Computed values

crystal, symmetry, system, theory, remark, isotropic hf interaction constant a of ⁶⁹Ga [MHz], "b(⁶⁹Ga) (axial hf term, A∥ = a + 2b) [MHz]"
GaN, -, "pair made of As on the N site and F on the N site, charge +1, spin 1/2, about C1 symmetry, nucleus: Ga with 3 N at 1.93 to 1.94 Å and 1 As at 2.31 Å, 3.69 Å from the atom with the most spin", HSE06 hybrid DFT, this charge is never the stable one; the isotropic part lacks core polarization, 43.8, 2.96
beta-Ga2O3, "C2/m, #12", "pair made of C on the O site and Mg on the Ga site, charge 0, spin 1/2, on the O site with 3 Ga at a mean 1.91 Å and the Ga site with 6 O at a mean 2.00 Å, about C1 symmetry, nucleus: Ga with 3 O at 1.83 to 1.89 Å and 1 C at 1.93 Å, 1.93 Å from the atom with the most spin", r2SCAN on HSE06 geometries, the isotropic part lacks core polarization; in a test radical the isotropic part was over 25% off the all-electron value, -110, 9.84